When C₁₆H₁₄Br₂CuN₂O₄ (C2/c, monoclinic) is calculated with r2SCAN+rVV10, the average N Bader charge is -0.70 e, the average H Bader charge is 0.06 e, the average Cu Bader charge is 1.18 e, the average C Bader charge is 0.21 e, the average O Bader charge is -0.96 e and the average Br Bader charge is -0.11 e.

We ran r²SCAN on ZrB (zirconium monoboride) (Pnma, orthorhombic) and found that its shear modulus of elasticity is 144 GPa, its Young's modulus (Y) is 340 GPa, its negative ratio of transverse to axial strain is 0.18, its theoretical density is 6.23 g cm⁻³, its K is 176 GPa and its elastic anisotropy index Aᵁ is 0.17. In the lab, ZrB (NaCl type, Fm-3m) shows a density of 6.5 g/cm³.

We ran r²SCAN on NbAuB (Cmcm, orthorhombic) and found that its abs. cross section per particle volume (small sphere in water, 400–700 nm) is 14 μm²/μm³ and its abs. cross section per particle volume (small sphere in water, 700–1350 nm) is 5.2 μm²/μm³.

We ran r²SCAN on V2Rh5Pt5 (C2/m) and found that its plasma frequency is 3.58 eV, its rms Fermi velocity ⟨v_F²⟩^(1/2) is 2.80 ×10⁵ m/s, its ρλ is 12.0 ×10⁻¹⁶ Ω m², its smallest intraband plasma frequency is 3.03 eV, its maximum plasma energy ħω_p is 3.90 eV and its figure of merit ρλ along the optimal transport axis is 9.83 ×10⁻¹⁶ Ω m².

We ran r2SCAN+rVV10 on Rb₂KGdI₆ (C2, monoclinic) and found that its magnitude of CQ(Gd) is 75.9 MHz and its highest ν_NQR(Gd) is 41.6 MHz.

We ran r2SCAN+U on PbNiCr₂O₈ (P-3m1, trigonal) and found that its EFG Vzz (Cr) is 1.52 ×10²¹ V/m², its ηQ(Cr) is 0.00, its magnitude of CQ(Cr) is 5.52 MHz and its highest ν_NQR(Cr) is 2.76 MHz.

We ran r²SCAN on CuScSnSe₃ (Cmcm, orthorhombic) and found that its formation enthalpy is -0.97 eV atom⁻¹.

When HfMnNi6 (P63/mmc) is calculated with r²SCAN, the Hf-5d N(EF) per eV per Hf atom is 0.26, the Mn-3d N(EF) per eV per Mn atom is 0.39 and the Ni-3d N(EF) per eV per Ni atom is 0.67.

When La₃YP₄ (Cmmm, orthorhombic) is calculated with r2SCAN+rVV10, the reflectance at 450 nm is 32 %, the reflectance at 550 nm is 32 %, the reflectance at 633 nm is 34 % and the reflectance at 650 nm is 34 %.

When SrCaZnSbP (Cmc2₁, orthorhombic) is calculated with r2SCAN+rVV10, the electron effective mass along [001] is 0.45 m_0, the electron effective mass along the a axis is 0.49 m_0 and the electron m* (∥ b) is 1.7 m_0.

We ran r2SCAN shifted to the HSE06 gap on Ca₂AgPuO₆ (C2/m, monoclinic) and found that its refractive index (589 nm, 43° from c) is 2.14, its real part of the refractive index at 589 nm with the electric field 43° off the b axis is 2.35 and its refractive index n at 589 nm for polarisation normal to (100) is 2.35.

We ran r²SCAN on NiInTiS₃ (P2₁/m, monoclinic) and found that its formation enthalpy is -0.95 eV atom⁻¹.

We ran r²SCAN on Sc₅RhPd₂ (Pbam, orthorhombic) and found that its atomic volume is 19.4 Å³/atom.

We ran r2SCAN+U on MnGeO₃ (manganese metagermanate) (Pmma, orthorhombic) and found that its dNN(Ge–O) is 1.90 Å and its dNN(Mn–O) is 2.08 Å.

We ran r²SCAN on VMnP (Pnma, orthorhombic) and found that its maximum spin moment within an atomic sphere is 2.21 μ_B, its avg. spin splitting (VBM − 1 eV to VBM) is 0.084 eV, its avg. spin splitting (CBM to CBM + 1 eV) is 0.046 eV, its maximum current spin polarization is 20 % and its ΔE (lowest non-altermagnetic order minus lowest altermagnetic order) is 11 meV per magnetic atom.

We ran r²SCAN on CaLaNi₄Sn₂ (P-6m2, hexagonal) and found that its unscreened Drude plasma frequency ħω_p is 4.83 eV, its minimum unscreened ħω_p over polarizations is 2.71 eV, its position of the lowest plasmon resonance is 12.41 eV, its Q_LSP (−ε′/ε″) at 633 nm is 0.04, its absorptance averaged over the solar spectrum in the opaque limit is 43 % and its visible light transmittance of a 10 nm film is 35 %.

When SrZr(AsO4)2 (P-3m1) is calculated with r²SCAN, the bulk-to-shear modulus ratio is 1.95, the longitudinal sound velocity is 5.49 km/s, the transverse elastic wave velocity vt is 3.03 km/s, the Debye velocity is 3.37 km/s, the Debye temperature θD is 405 K and the minimum lattice thermal conductivity is 1.0 W m-1 K-1.

When Rb2CoPd2S4 (Fmmm) is calculated with r2SCAN+rVV10, the average Rb Bader charge is 0.82 e, the average Co Bader charge is 0.65 e, the average Pd Bader charge is 0.23 e and the average S Bader charge is -0.69 e.

When SmMn₂Si₂ (I4/mmm, tetragonal) is calculated with r²SCAN, the ε2^inter(0.5 eV) is 20, the ε2^inter(0.75 eV) is 23, the ε2^inter(1 eV) is 19, the ε2^inter(1.25 eV) is 20, the ε2^inter(1.5 eV) is 18 and the ε2^inter(2 eV) is 17.

When TlAgCuBr₃ (P2₁/m, monoclinic) is calculated with r2SCAN+rVV10, the energy offset between the first and second valence bands is 0.12 eV.

When Yb₃Cu₄Si₄ (Immm, orthorhombic) is calculated with r²SCAN, the density of states at the Fermi level with spin-orbit coupling is 1.61 per eV per atom.

When MnP₄O₁₁ (P-1, triclinic) is calculated with r2SCAN+U, the average atomic basin volume of manganese from Bader analysis is 10.2 Å^3, the average atomic basin volume of phosphorus from Bader analysis is 2.9 Å^3 and the average atomic basin volume of oxygen from Bader analysis is 16.7 Å^3.

When Y₃Rh₂Au (P4/mmm, tetragonal) is calculated with r²SCAN, the ε2^inter(0.5 eV) is 51, the ε2^inter(0.75 eV) is 35, the ε2^inter(1 eV) is 26, the ε2^inter(1.25 eV) is 18, the ε2^inter(1.5 eV) is 13 and the ε2^inter(2 eV) is 8.0.

When Ti₂Pd₉Bi (P4/mmm, tetragonal) is calculated with r²SCAN, the ρλ along the worst axis is 49.0 ×10⁻¹⁶ Ω m².

When ZrTiTe (Pnma) is calculated with r²SCAN, the ρλ along the worst axis is 38.5 ×10⁻¹⁶ Ω m².

We ran r²SCAN on In₁₂Sn₆Bi (R-3m, rhombohedral) and found that its Re(ε) at 633 nm is -32 and its Im(ε) at 633 nm is 25.

We ran r²SCAN on Sc7Sb (Fm-3m) and found that its average atomic basin volume of scandium from Bader analysis is 19.8 Å^3 and its average atomic basin volume of antimony from Bader analysis is 41.5 Å^3.

We ran r²SCAN on Ti3Mo (Fm-3m) and found that its ε2^inter(3 eV) is 16 and its ε2^inter(5 eV) is 9.3.

When Na2TlNbSe4 (Fmm2) is calculated with r2SCAN + SOC, the split-off energy Δso is 0.21 eV, the valence-band spin splitting Δv is 11 meV, the valence-band spin-splitting coefficient α is 0.21 eV Å and the conduction band spin-splitting energy is 0.00 meV.

When KNiUS₃ (Cmcm, orthorhombic) is calculated with r²SCAN, the local magnetic moment on Ni is -0.71 μ_B and the local magnetic moment on U is 1.73 μ_B.

We ran r²SCAN on CeIr₂B₂ (Fddd, orthorhombic) and found that its reflectance at 450 nm is 44 %, its reflectance at 550 nm is 38 %, its reflectance at 633 nm is 38 % and its reflectance at 650 nm is 39 %.

When PdRhTe₄ (P2/m, monoclinic) is calculated with r2SCAN+rVV10, the L* is 84, the a* (CIELAB colour) is -1, the CIE b* is 1 and the metric chroma C*ab is 2.